| Crystal | Case | Method | Remark | Result |
|---|---|---|---|---|
| shorted ferroelectric capacitor with P4mm KNbO3(001) meeting the terminal Ni plane of NiAl(001) at both interfaces | 17 cation planes thick, ending in KO, CsCl-type NiAl strained to fit the film, abrupt single-domain model, at the interface that the polarization points toward | r2SCAN+rVV10 | not checked against measurements | areal density of contacts from the film's O to the electrode's Ni 6.3 per nm²; shortest length of contacts from the film's O to the electrode's Ni 1.97 Å; mean length of contacts from the film's O to the electrode's Ni 1.97 Å; areal density of contacts from the film's K to the electrode's Ni 31.7 per nm²; shortest length of contacts from the film's K to the electrode's Ni 2.51 Å; mean length of contacts from the film's K to the electrode's Ni 3.34 Å |
| short-circuited Ni(111)/Hf0.5Zr0.5O2(111)/Ni(111) capacitor with the film in the ferroelectric Pca2_1 phase | 6 cation planes thick, ordered alloy, fcc Ni strained to fit the film, abrupt single-domain model, polarization counted from cubic fluorite, at the interface that the polarization points away from | r2SCAN+rVV10 | not checked against measurements | areal density of contacts from the film's O to the electrode's Ni 13.3 per nm²; shortest length of contacts from the film's O to the electrode's Ni 1.94 Å; mean length of contacts from the film's O to the electrode's Ni 2.04 Å; areal density of contacts from the film's Zr to the electrode's Ni 15.5 per nm²; shortest length of contacts from the film's Zr to the electrode's Ni 2.85 Å; mean length of contacts from the film's Zr to the electrode's Ni 3.10 Å |
| shorted ferroelectric capacitor with P4mm BaTiO3(001) meeting the terminal Ni plane of NiAl(001) at both interfaces | 17 cation planes thick, ending in TiO2, CsCl-type NiAl strained to fit the film, abrupt single-domain model, at the interface that the polarization points toward | r2SCAN+rVV10 | not checked against measurements | areal density of contacts from the film's O to the electrode's Ni 12.7 per nm²; shortest length of contacts from the film's O to the electrode's Ni 1.89 Å; mean length of contacts from the film's O to the electrode's Ni 1.89 Å; areal density of contacts from the film's Ti to the electrode's Ni 25.4 per nm²; shortest length of contacts from the film's Ti to the electrode's Ni 2.72 Å; mean length of contacts from the film's Ti to the electrode's Ni 2.72 Å |
| shorted ferroelectric capacitor with P4mm PbTiO3(001) meeting the terminal Ni plane of NiAl(001) at both interfaces | 17 cation planes thick, ending in PbO, CsCl-type NiAl strained to fit the film, abrupt single-domain model, at the interface that the polarization points away from | r2SCAN+rVV10 | not checked against measurements | areal density of contacts from the film's O to the electrode's Ni 6.6 per nm²; shortest length of contacts from the film's O to the electrode's Ni 1.83 Å; mean length of contacts from the film's O to the electrode's Ni 1.83 Å; areal density of contacts from the film's Pb to the electrode's Ni 6.6 per nm²; shortest length of contacts from the film's Pb to the electrode's Ni 2.53 Å; mean length of contacts from the film's Pb to the electrode's Ni 2.53 Å |